1. K2GaYO4 in P2/m: HISS+SOC calculated band-gap energy 5.23 eV
2. tetragonal PdPtCa$_2$ in P4/mmm: DFT-PBEsol volume 20.4 Å³ per atom
3. Mg2AgGaTe4 in I-42m, +4.5% uniaxial strain along [001]: DFT-PBEsol lowest zone-centre optic mode frequency (negative when imaginary) 39.07 1/cm
4. cubic AlAuHf in F-43m: rSCAN volume 20.2 Å³ per atom